{"compound": "HfTaAl2", "space_group": "P4/mmm", "method": "optB88-vdW", "atomic volume [Å^3/atom]": 17.9}
{"compound": "RhPt2Zn", "space_group": "Cmmm", "system": "-4.5% isotropic strain within the (001) plane", "method": "rev-vdW-DF2", "atomic volume [Å^3/atom]": 14.1}
{"compound": "CsCuS", "space_group": "Cmcm", "system": "+2.4% [010] uniaxial strain", "method": "DFT (PBEsol)", "atomic volume [Å^3/atom]": 32.7}
{"compound": "ordered Mg0.25Cd0.5Hg0.25S", "space_group": "Pm", "method": "DFT (PBEsol)", "atomic volume [Å^3/atom]": 24.3}
{"compound": "Ti2InN MAX phase", "method": "PET-OMat-S (machine-learned potential)", "atomic volume [Å^3/atom]": 14.6}
{"compound": "BeZn3Te4", "space_group": "R3m", "method": "r2SCAN meta-GGA", "atomic volume [Å^3/atom]": 27.1}
{"compound": "Sr6ZrO8", "space_group": "Fm-3m", "system": "+4.5% uniaxial strain along [111]", "method": "vdW-DF3-opt2", "atomic volume [Å^3/atom]": 17.7}
{"compound": "SnCd4SeTe4", "space_group": "R3m", "method": "r2SCAN50", "atomic volume [Å^3/atom]": 34.9}